DFT results

## SiO2(101) (α-cristobalite, 4.9 single silanols/nm²), band of the bend of OH bonded to Si (2 modes per cell) at the reacting site after the step Hf-O-H* + GaMe3 → Hf-O-GaMe2* + CH4 (earlier: HfCl4 binds at O-H and loses Cl as HCl, then H2O replaces the grafted group's Cl with OH, releasing HCl (three times)), simulation cell of 1.6 nm²
r²SCAN+rVV10 results
remark: such values missed their lab check in r2SCAN+rVV10; the product may have lower forms
harmonic freq. (intensity-weighted avg.): 1048 cm⁻¹